With HSE06, we obtain for the point defect Zn_Cu in Ag₂CuSbTe₄ (I-42m) (on 1 of 5 sublattice sites) a density of states within about 0.4 eV of the Fermi energy of 0.227 states/eV per atom.
Calculations on the point defect Cd_Pd (next to 4 Cu, 5 Pd and 3 Y) in Y₂Pd₅Cu₅ (Pmmm) (on 1 of 10 sublattice sites) with r²SCAN yield a density of states within about 0.4 eV of the Fermi energy of 0.368 states/eV per atom.